DFT results

MACE-MPA-0 (machine-learned potential) predicts that KTaO3 in Pm-3m (-1% biaxial strain in the (110) plane) has an energy relative to the unstrained structure of 2.947 meV per atom and a mean in-plane stress (negative in compression) of -3.663 GPa.

PET-MAD-S 1.6+D3(BJ) (machine-learned potential) predicts that C6H4Br2O2S in Pc (+2% isotropic strain within the (001) plane) has an energy relative to the unstrained structure of 0.598 meV per atom and a mean in-plane stress (negative in compression) of 0.322 GPa.

DFT (PBEsol) gives Pb3GeO8 in P2 (-1.5% biaxial strain in the (001) plane) an energy relative to the unstrained structure of 4.189 meV per atom and a mean in-plane stress (negative in compression) of -3.380 GPa.

PET-MAD-S 1.6 (machine-learned potential) gives ZnAuSr2 in P21/m ((001)-plane biaxial strain: +1.5%, cell clamped out of plane) an energy relative to the unstrained structure of 3.090 meV per atom and a mean in-plane stress (negative in compression) of 1.057 GPa.